Computed values

| compound | space group | functional | volume [Å³ per atom] |
|---|---|---|---|
| Ni3ZnO7 | No. 148 | PBEsol | 10.0 |